r²SCAN run on Ga2Zn4Ba3 [#12], Ge replacing Ga, with 16.7% germanium (remark: doubtful: differences from other cells or methods may come from unequal k-meshes, smearings or other settings) finished: lattice constant a = 12.53 Å, lattice constant b = 4.466 Å, lattice constant c = 9.216 Å, mean distance from the doped site to its 3 nearest neighbours = 2.527 Å